Calculated properties

Crystal, Symmetry, System, Functional, Remark, Result
aqueous-phase [Ce(C₃H₆NO₂)(H₂O)₇]2+, -, "capped square antiprismatic, doublet, ligand bound by 1 amine N and 1 carboxyl O; ligand, in any protonation state: L-alaninate", B3LYP-D4/C-PCM with 12 explicit outer waters, -, average Ce–O(carboxyl) bond length 2.461 Å; mean length of the Ce–N bonds to the ligand's amine donors 2.686 Å; Ce–water bond distance (avg.) 2.652 Å; number of solute–outer water hydrogen bonds with the solute as donor 14; number of hydrogen bonds accepted from outer-sphere water molecules 7
gaseous MoHI(CO)3, -, -, ωB97X-D3(BJ), -, permanent dipole moment 1.10 D
one Pb atom on free-standing monolayer 1H-WSe2 with two neighbouring Se vacancies in the upper face, -, where it lands from below, r²SCAN+rVV10, -, net atomic charge of Pb from Bader analysis 0.59 e; m_Hirshfeld(Pb) 0.74 μB; total spin moment of the cell 0.0 μB; shortest Pb–Se distance d_min 2.83 Å
a-Ga-Zn-O (cation ratio Ga:Zn = 2:1), -, "Ga atom (bonded to 4 O at 1.82 to 1.87 Å), defect-free, quenched sample 3", r²SCAN with semicore states, such values missed their lab check; a learned potential made the glass, quadrupole interaction constant C_Q of the ⁷¹Ga nucleus -12.1 MHz
reaction Ru(CH3)Cp(CO)2* → Ru(cyclo[CCHCHCHCH])(CH3)(CO)2* + H* on Ru(0001) precovered with 7.5 CO per nm², -, 1.59 nm² cell, harmonic transition-state theory on RPBE//rev-vdW-DF2, "may be too fast, as any rise to the separated fragments isn't counted; the reactant is unbound in this method, so this means little", log10 of the forward rate coefficient in s⁻¹ at 200 °C 4.6; log10 of the forward rate coefficient in s⁻¹ at 300 °C 6.1; log10 of the forward rate coefficient in s⁻¹ at 400 °C 7.1
Al_Ga near the a-HfO₂/a-InGaZnO₄ interface, -, 2.9 Å into the amorphous InGaZnO4 from interface 1, HSE06, one site in one model; a metastable level; the glass itself may hold the carrier; this method missed its lab check, thermodynamic transition level ε(+1/0) relative to the valence band maximum of amorphous InGaZnO₄ 0.98 eV
wurtzite AlN, P63mc, "Si on Al's site next to Y on Al's site, in its lowest form at each charge", r2SCAN, not checked against measurements, "relaxation volume in charge state +1 with the Fermi level at the valence band maximum 9.3 Å³; trace of the relaxation volume tensor for q = +1, EF at the CBM 16.0 Å³; change in formation energy per unit tensile biaxial strain in the (001) plane for charge state +1 with the Fermi level at the valence band maximum -138 meV/%; lowest slope of formation energy vs. tensile strain among defect orientations, uniaxial stress along [100], charge +1, Fermi level at the valence band maximum -71 meV/%; max. dE_f/dε over orientations (uniaxial stress ∥ [100], tensile ε > 0, q = +1, EF = E_VBM) -38 meV/%"
rutile TiO₂, -, "vanadium at the titanium position, charge 0, spin 1/2, about C2v symmetry, nucleus: Ti with 6 O at 1.90 to 2.01 Å, 2.92 Å from the atom with the most spin, mean of 2 alike", PBEsol on HSE06 geometries, its structure isn't quite that of the measured centre, local spin population from Voronoi analysis 0.026 electrons
heterostructure of monolayer HfS₂ on polar monolayer CuGaP₂Se₆, -, "√3×√3 on 1×1 cells, rotated by 30°, the polar layer strained to fit, the polar layer's dipole towards HfS2, which lies on its side with the Cu", rev-vdW-DF2 with spin-orbit coupling, not checked against measurements, "minus the ionization energy referenced to the upper vacuum level, at Γ of the folded supercell zone -5.519 eV; wavefunction weight on layer 1 from the bottom at the valence band edge Ev 100 %; wavefunction weight on layer 2 from the bottom at the valence band edge Ev 0.00 %; conduction-band minimum referenced to the vacuum level above the slab, at M (folded supercell BZ) -5.350 eV; fraction of the CBM state localized on layer 1 from the bottom 2 %; fraction of the CBM state localized on layer 2 from the bottom 98 %"
pristine m-HfO₂(001), -, "ordered monolayer of the phosphonic acid C6H6F9O3P (R-PO(OH)2 → RPO3H* + H*, R = 1H,1H,2H,2H-perfluorohexyl, H* on a surface anion), 2.53 molecules per nm², 2 per cell", BEEF-vdW on rev-vdW-DF2 geometries, "not checked against measurements; the surface may rebuild to a lower form; protons moved, so the layer isn't quite the equation's product; includes a rearrangement of the surface", "average reaction energy per adsorbate (uncoated surface and gas as reference, negative = favourable) -3.36 eV"
α-cristobalite SiO2(101) with 4.9 single silanols per nm², -, "band of the Si-O stretch of OH bonded to Si (mixed with the bend of OH bonded to Si; motion of the slab's own bonds; 5 modes per cell) at the reacting site before the step O-H* + Ir(EtCp)(cod) → O-Ir(cod)* + EtCpH (cod = 1,5-cyclooctadiene), 1.6 nm² cell", PBEsol, "not checked against measurements; rough, from few k-points", in-plane IR intensity per cell (x + y) 610 km/mol
VN, P-6m2, "Ni migration by the vacancy mechanism, on N's site, paired with a vacancy of N", optB86b-vdW on r²SCAN geometries, not checked against measurements; a lower path may be missing; activation energies built on it missed their lab check, "migration energy in the (001) plane 2.97 eV; maximum saddle-point energy of the dopant-moving jumps, with the lowest dopant–vacancy pair as zero 2.97 eV"